orthorhombic S1 Se1 Sn2 [#31]
functional: r2SCAN+rVV10
ΔE$_{f}$: -0.53 eV/atom

tetragonal Bi1 O6 Sr2 Ti1 [#123]
functional: TPSS
remark: doubtful: it includes the strain energy of another functional's geometry
ΔE$_{f}$: -2.42 eV/atom

orthorhombic Ca1 Hf2 O6 Sr1 [#25]
functional: MACE-MPA-0 (machine-learned potential)
ΔE$_{f}$: -3.48 eV/atom

rhombohedral Al3 In1 O6 [#146]
functional: PBE+D3
remark: doubtful: it includes the strain energy of another functional's geometry
ΔE$_{f}$: -2.67 eV/atom